First-principles data

formula & system & method & remark & barrier height referenced to the adsorbed state [eV] & energy of the transition state above the separated reactants [eV] & reverse barrier height with respect to the products in their adsorbed state [eV] \\
\hline
α-cristobalite SiO2(101) with 4.9 single silanols per nm² & reaction O-InCl2* + Sb(SiMe3)3 → O-InCl(Sb(SiMe3)2)* + SiMe3Cl (ligand swap with a co-reactant; following O-H* + InCl3 → O-InCl2* + HCl; the grafted In is bonded to one O and one OH of the surface), 1.63 nm² cell & RPBE//r2SCAN+rVV10 & not checked against measurements & 1.45 & 1.13 & 1.72 \\